With r2SCAN meta-GGA, we obtain for the (10-14) face of L11 PdAg (R-3m, rhombohedral) a work function of 4.73 eV.

With r2SCAN meta-GGA, we obtain for the (100) surface of rock-salt MnTe (Fm-3m) a surface energy of 0.29 J/m².

Calculations on Sr6Y2Al4O15 (P2/c) with r2SCAN meta-GGA yield a shear modulus of 59 GPa and a Young's modulus of 148 GPa.

Calculations on Mn₂Si (P6₃/mmc, hexagonal) with r2SCAN meta-GGA yield an energy of formation of -0.26 eV per atom.